{"compound": "Pd2Pt8Zn", "space_group": "C2/m", "method": "r2SCAN", "mean Bader charge (Pd) [e]": 0.13, "mean Bader charge (Pt) [e]": -0.13, "mean Bader charge (Zn) [e]": 0.81}
{"compound": "Br6KNa2Y", "space_group": "R3", "method": "r2SCAN+rVV10", "mean Bader charge (K) [e]": 0.85, "mean Bader charge (Na) [e]": 0.88, "mean Bader charge (Y) [e]": 2.11, "mean Bader charge (Br) [e]": -0.79}
{"compound": "CaNbO4", "space_group": "P-1", "method": "r2SCAN", "mean Bader charge (Ca) [e]": 1.65, "mean Bader charge (Nb) [e]": 2.80, "mean Bader charge (O) [e]": -1.11}
{"compound": "SrCu4Al4", "space_group": "I4/m", "method": "r2SCAN", "mean Bader charge (Sr) [e]": 1.44, "mean Bader charge (Cu) [e]": -1.69, "mean Bader charge (Al) [e]": 1.33}
{"compound": "Na3CrNp2S6", "space_group": "C2/m", "method": "r2SCAN", "mean Bader charge (Na) [e]": 0.86, "mean Bader charge (Cr) [e]": 1.40, "mean Bader charge (Np) [e]": 1.88, "mean Bader charge (S) [e]": -1.29}
{"compound": "AgHf2Zn6", "space_group": "P6/mmm", "method": "r2SCAN", "mean Bader charge (Hf) [e]": 1.26, "mean Bader charge (Ag) [e]": -0.12, "mean Bader charge (Zn) [e]": -0.40}
{"compound": "As3Pd4Se5", "space_group": "R3", "method": "r2SCAN", "mean Bader charge (Pd) [e]": 0.09, "mean Bader charge (As) [e]": 0.27, "mean Bader charge (Se) [e]": -0.24}
{"compound": "La2Pd2Pt5Sb", "space_group": "P4/mbm", "method": "r2SCAN", "mean Bader charge (La) [e]": 1.67, "mean Bader charge (Pd) [e]": -0.25, "mean Bader charge (Pt) [e]": -0.64, "mean Bader charge (Sb) [e]": 0.36}